Simulation summary

With LDA + Landauer transport, we obtain for Mn in fcc Cu (at the Σ3 (112)[11̄0] STGB) (substituting for Cu, 1.6 solute atoms per nm²) (remark: the same calculation in r2SCAN missed its lab check on pure metals' clean boundaries; the functionals differ widely on the added resistance; what a magnetic solute adds depends strongly on the functional; may not be converged) a spin-up areal resistance of 0.215 fΩ m² and a spin-down channel area-specific resistance of 0.534 fΩ m².